We ran r2SCAN on LaCmO2Cl2 (space group P4mm) and found that its calculated Eg is 4.2 eV.